{"formula": "O₅Ti₃", "sg": "Cmc2₁", "xc": "r2SCAN+U", "density [g/cm³]": 3.92, "energy above competing phases [meV/atom]": -11, "experiment": "O5Ti3 (β): density = 4.29 g/cm³"}